At the r2SCAN ΔSCF level, P on Se's site next to interstitial H in 2H-WSe2 [P63/mmc] (2H polytype, at the measured lattice, charge 0, atom: Se with 3 W at 2.52 to 2.53 Å, 4.5 Å from the defect) (remark: such values missed their lab check, which had only other elements) shows a core-level Se 3d binding-energy shift (relative to the perfect crystal) of -0.04 eV, an initial-state part of the Se 3d shift (relative to the perfect crystal) of -0.04 eV and a final-state (screening) part of the Se 3d shift (relative to the perfect crystal) of 0.00 eV.

According to r2SCAN ΔSCF, the S-Se pair (SSi–SeSi) in diamond cubic elemental silicon (charge +2, atom: Se with 3 Si at 2.40 to 2.41 Å, part of the defect) (remark: such values missed their lab check, which had only other elements; one k-point can split like atoms by about 0.3 eV; less sure, as charge may have moved towards the hole) has a core-level Se 3d binding-energy shift (relative to Se on Si's site at charge 0) of 0.54 eV and a final-state (screening) part of the Se 3d shift (relative to Se on Si's site at charge 0) of 0.32 eV.